DFT results

At the harmonic transition-state theory on RPBE//rev-vdW-DF2 level, the reaction RuF5* + Zn* → RuF4* + ZnF* on Ru(0001) (remark: the saddle is only one stage's, and another may be higher; DFT didn't follow the whole path) shows a log₁₀(k_1/s⁻¹), forward step, per site with θ = 1 for each adsorbed reactant, T = 200 °C of 12.6, a log₁₀(k_1/s⁻¹), forward step, per site with θ = 1 for each adsorbed reactant, T = 300 °C of 12.6, a log₁₀(k_1/s⁻¹), forward step, per site with θ = 1 for each adsorbed reactant, T = 400 °C of 12.7 and a base-10 logarithm of the per-site reverse rate constant in s⁻¹ at 300 °C and unit coverages of 4.8. According to harmonic transition-state theory on rev-vdW-DF2, the reaction SiF3* → SiF2* + F* on Mo(110) (remark: this method missed its lab check on barriers) has a log10 of the forward rate coefficient in s⁻¹ at 200 °C of 7.1, a log10 of the forward rate coefficient in s⁻¹ at 300 °C of 8.1, a log10 of the forward rate coefficient in s⁻¹ at 400 °C of 8.9 and a base-10 logarithm of the per-site reverse rate constant in s⁻¹ at 300 °C and unit coverages of 9.7.